We ran r²SCAN+rVV10 on an α-In2Se3-type monolayer of Ga2S3 at the transition state of uniform polarization reversal (the polar form is taken with its fourfold metal below and sixfold above, doped by two symmetric gates, carriers at 300 K, atoms held fixed) (remark: not checked against measurements) and found that its electronic free energy relative to its polar form with 10×10¹³ holes per cm² is 23.28 meV per 5-atom cell, its electronic free energy relative to its polar form with 3×10¹³ holes per cm² is 68.51 meV per 5-atom cell, its electronic free energy relative to its polar form with 1×10¹³ holes per cm² is 84.20 meV per 5-atom cell, its electronic free energy relative to its polar form with no carriers is 92.48 meV per 5-atom cell, its electronic free energy relative to its polar form with 1×10¹³ electrons per cm² is 95.51 meV per 5-atom cell and its electronic free energy relative to its polar form with 3×10¹³ electrons per cm² is 101.71 meV per 5-atom cell. We ran ωB97M-V//r²SCAN+rVV10 on N2O adsorbate on non-crystalline HfO2 with an areal density of 6.7 OH groups per nm² (coverage 0.84 per nm², intact) (remark: not checked against measurements; one small patch, and a learned potential made the glass) and found that its adsorption energy (negative if bound) is -0.48 eV. When an O atom (bonded to 3 In and 1 Ga at 1.87 to 2.41 Å) in amorphous ternary oxide containing indium and gallium in a mole ratio of 1 to 1 (defect-free, quenched sample 4) is calculated with HSE06 on r²SCAN geometries (remark: such values missed their lab check; a learned potential made the glass), the quadrupole coupling C_Q of ¹⁷O is 3.28 MHz. We ran harmonic transition-state theory on RPBE//rev-vdW-DF2 on the reaction Ru(tmm)* → Ru(CH2C(CH)CH2)* + H* on Ru(10-15) (tmm: trimethylenemethane) and found that its log10 of the forward rate constant in s⁻¹ (200 °C) is 4.8, its log10 of the forward rate constant in s⁻¹ (300 °C) is 6.2, its log10 of the forward rate constant in s⁻¹ (400 °C) is 7.1 and its log10 of the backward rate constant in s⁻¹ (300 °C, per site at unit coverages) is 6.7. When an In atom (neighbours O at 2.04, 2.09 and 2.18 Å; nearest metal Zn at 2.77 Å; 3.41 Å from the defect) with the most spin in its sphere at an O vacancy holding one H (charge 0; as H on metal; the missing O was bonded to 2 In and 1 Ga; nearest metals Ga at 1.7 Å, In at 1.9 Å, Ga at 3.3 Å, In at 3.4 Å and Zn at 3.7 Å) in a-InGaZnO4 (low density, 4.75 g/cc) is calculated with LAK on r²SCAN geometries (remark: not checked against measurements; a learned potential made the glass; the isotropic part lacks core polarization; this form is never the stable one in HSE06), the isotropic ¹¹⁵In hyperfine coupling is 6582 MHz, the principal ¹¹⁵In hyperfine value (smallest in size) is 6476 MHz, the principal ¹¹⁵In hyperfine value (middle in size) is 6478 MHz and the principal ¹¹⁵In hyperfine value (largest in size) is 6791 MHz. When an Al(N) center in w-aluminum nitride (charge -1, spin 1/2, about Cs symmetry, nucleus: Al with 3 N at 1.87 to 1.91 Å and 1 Al at 2.27 Å, 2.27 Å from the atom with the most spin, mean of 2 alike) is calculated with PBEsol on HSE06 geometries, the quadrupole coupling eQVzz/h of ²⁷Al is 2.66 MHz and the net spin on the atom (in its Voronoi cell) is 0.144 electrons. When an O atom (bonded to 1 In, 1 Ga and 1 Zn; 2.66 Å from the defect) at an O vacancy holding one H (charge +1; as H on metal; the missing O was bonded to 3 In and 1 Ga; nearest metals In at 1.9 Å, In at 2.5 Å, In at 2.6 Å, Ga at 2.7 Å and Zn at 3.0 Å) in amorphous In-Ga-Zn-O (In:Ga:Zn = 1:2:1) is calculated with r²SCAN (remark: such values missed their lab check; a learned potential made the glass; includes a lasting rearrangement of the glass), the quadrupole coupling C_Q of ¹⁷O is 5.69 MHz and the field-gradient asymmetry η is 0.25. When the gas-phase dissociative electron attachment e⁻ + GaMe3(NH3) → GaMe3⁻ + NH3 is calculated with PBE0-D3(BJ)//ωB97X-D3(BJ) (remark: not checked against measurements), the thermochemical threshold energy at 0 K is 0.79 eV. We ran PBEsol on r²SCAN geometries on Ti-site Al in amorphous TiSi (mean over sites) (remark: not checked against measurements; a learned potential made the glass; some hops end in hardly any well; sites were chosen for an easy hop of the host's atom) and found that its barrier to hop into a neighbouring Ti vacancy is 0.26 eV. When O-vacancy defect in a-In-Ga-Zn-O of metal composition In:Ga:Zn = 1:1:2 (atomic) (Fermi level at the conduction band minimum, against ½O2) is calculated with DD-PBE0 (remark: a learned potential made the glass; not checked against measurements), the standard deviation over samples of the lowest formation energy plus long-range migration barrier (charge +2) is 0.19 eV. We ran r²SCAN ΔSCF on r²SCAN+rVV10 geometries on an O atom (bonded to 2 O) of intact adsorbed O3 on non-crystalline Si3N4 functionalized with NH2 at 4.3 groups/nm² and NH at 4.3 groups/nm² (coverage 0.86 per nm²) (remark: not checked against measurements; one small patch, and a learned potential made the glass; the surface is metastable, as it has a lower form; at best metastable, as a reacted form is lower; less sure, as electrons probably drifted into a level that the hole pulls down) and found that its core-level O 1s binding-energy shift (relative to O bonded to 2 O in gaseous O3) is -9.38 eV and its final-state (screening) part of the O 1s shift (relative to O bonded to 2 O in gaseous O3) is -3.34 eV. We ran rev-vdW-DF2//r²SCAN+rVV10 on the reaction Ru(cymene)(chd) → Ru(cymene)* + chd (with further changes of bonds; Ru(cymene)(chd) = (1,3-cyclohexadiene)(p-cymene)ruthenium) on amorphous SiO2 with 4.1 OH per nm² (1.45 nm² cell) (remark: not checked against measurements; one patch of a glass that a learned potential made; the slab has a lower form) and found that its reaction energy (from the separated reactants to the separated products, with the surface annealed) is 0.91 eV. When the reaction [C6H5S]* + HfCl4 → Cl* + [C6H5S]HfCl3 at a full inhibitor layer of benzenethiol (bound by PhSH → C6H5S* + ½ H2; 5.4 per nm²) on bare Cu(111) (1.48 nm² cell) is calculated with optB88-vdW//r²SCAN+rVV10 (remark: not checked against measurements), the reaction energy (from the separated reactants to the adsorbed products) is 0.20 eV and the reaction energy (from the separated reactants to the separated products) is 0.97 eV. When interstitial C at the 31° (-5 -3 4)/(-3 2 1) asymmetric grain boundary in θ-CuAl2 (site ranked 86 of 95 from the most stable by a learned potential, 0.91 solute atoms per nm²) is calculated with LAK + Landauer transport (remark: the same calculation in r2SCAN missed its lab check on pure metals' clean boundaries), the specific resistance added to the clean boundary's is 0.086 fΩ m², the specific resistance is 1.12 fΩ m², the mean electron reflection probability (incident from the (-5 -3 4) grain) is 51.7 %, the mean electron reflection probability (incident from the (-3 2 1) grain) is 50.2 % and the Landauer conductance per area is 0.4553 ×10¹⁵ S/m². When gaseous BH2(NHMe) (name: (methylamino)borane) is calculated with ωB97X-D3(BJ), the B-H distance (center to ligand) is 1.198 Å, the B-N distance is 1.388 Å, the H-B-H angle is 122 degrees and the H-B-N angle is 119 degrees. We ran dielectric-dependent range-separated hybrid r²SCAN on F adatom on a freestanding 2H-WS2 monolayer and found that its highest stable charge is 1 e and its lowest stable charge is -1 e. We ran DD-PBE0 on HSE06 geometries on a Vac(Si) center in disilicon dinitride oxide (space group #36) (charge -3, spin 1/2, about C1 symmetry, nucleus: N with 2 Si at 1.63 to 1.64 Å, 2.77 Å from the atom with the most spin) and found that its isotropic ¹⁴N hyperfine coupling a is 31.8 MHz, its axial ¹⁴N hyperfine coupling b (A∥ = a + 2b) is 7.79 MHz, its quadrupole coupling eQVzz/h of ¹⁴N is -1.16 MHz and its net spin on the atom (in its Voronoi cell) is 0.155 electrons. When a Ga atom (bonded to 4 O; 3.76 Å from the defect) at interstitial H (charge +1; as a hydroxyl; nearest metals Ga at 2.5 Å, Ga at 2.6 Å, Ga at 2.6 Å, Ga at 3.2 Å and Ga at 3.3 Å) in amorphous Ga2O3 (a-Ga2O3) is calculated with r²SCAN (remark: not checked against measurements; a learned potential made the glass; without the cell's charged background, about 0.2 eV higher per unit of positive charge; with the core hole its sign may differ), the initial-state Ga 1s binding-energy shift (relative to its element's mean in the defect-free film) is 0.31 eV and the initial-state Ga 1s binding-energy shift (relative to the same atom without the defect) is 0.00 eV. We ran r²SCAN on the (Vac(Si) + Cl(i)) complex in silicon-I (in its lowest form at each charge) (remark: the spin is unsure) and found that its relaxation volume (charge 0) is 11.9 Å³, its slope of the formation energy with tensile biaxial strain in the (001) plane (charge 0, minimum over orientations) is -93 meV/%, its slope of the formation energy with tensile biaxial strain in the (001) plane (charge 0, maximum over orientations) is -86 meV/%, its slope of the formation energy with tensile strain under uniaxial stress along [110] (charge 0, minimum over orientations) is -60 meV/% and its slope of the formation energy with tensile strain under uniaxial stress along [110] (charge 0, maximum over orientations) is -27 meV/%. We ran ωB97M(2)//PBE0-D3(BJ) on the gas-phase reaction Ru(C6H6)(chd) → Ru(chd) + C6H6 (chd: 1,3-cyclohexadiene) (remark: not checked against measurements; far from the other functionals) and found that its reaction enthalpy at 298 K is 354.4 kJ/mol. When the aqueous cleavage of the B-O bond of B(OH)2-OSi(OH)3 (a cluster model of borosilicate glass) by NH3 (3 further explicit waters, etchant at 1 mol/L, associative path) is calculated with ωB97M-V/C-PCM//B3LYP-D4 (remark: this method missed its lab check), the Gibbs energy of the reactant complex relative to the separated reactants (25 °C) is 25.0 kJ/mol, the Gibbs energy of the first transition state relative to the separated reactants (B-N forms, 25 °C) is 35.8 kJ/mol, the Gibbs energy of the first intermediate relative to the separated reactants (adduct, 25 °C) is 8.9 kJ/mol, the Gibbs energy of the second transition state relative to the separated reactants (3 H transfers, 25 °C) is 100.7 kJ/mol, the Gibbs energy of the second intermediate relative to the separated reactants (adduct, 25 °C) is 91.0 kJ/mol and the Gibbs energy of the third transition state relative to the separated reactants (B-O breaks, 25 °C) is 102.0 kJ/mol. When a-InGaZnO (In:Ga:Zn = 2:1:1) with one O atom replaced by N (at an O site originally bonded to Zn at 1.99 Å, Zn at 2.02 Å, In at 2.15 Å, In at 2.17 Å) is calculated with HSE06 (relaxed in HSE06) (remark: a learned potential made the glass; not checked against measurements, and a related check on crystals missed; one site in one model), the transition level below conduction band (+1/0) is 1.46 eV, the transition level below conduction band (0/-1) is 0.99 eV, the transition level above valence band (+1/-1) is 1.17 eV, the transition level above valence band (+1/0) is 0.93 eV and the transition level above valence band (0/-1) is 1.40 eV. We ran r²SCAN+rVV10 on one Re atom on free-standing pristine monolayer h-BN (remark: not checked against measurements; assumes that the spin changes freely) and found that its barrier to pass through the sheet from where it lands is 4.76 eV. When the surface reaction Al(CH3)2* + IrCl(CO)3* ⟶ Al(CH3)2Cl* + Ir(CO)3* on the Al/Ir-terminated IrAl(110) slab is calculated with r²SCAN+rVV10//rev-vdW-DF2 (remark: the same calculation in rev-vdW-DF2 missed its lab check), the activation barrier from the separately adsorbed reactants is 0.60 eV.